Zn₄Ag₃Pd in P4/mmm, No. 123; HSE06; atomic volume 16 A^3/atom
Co₂La₂O₃S₂ in I4/mmm, No. 139; PET-OMat-S (machine-learned potential) (remark: not the ground state); G_H 42.74 GPa; E_VRH 109.1 GPa; stiffness matrix element C11 178.2 GPa; stiffness matrix element C12 80.95 GPa; stiffness matrix element C13 45.64 GPa; stiffness matrix element C33 89.83 GPa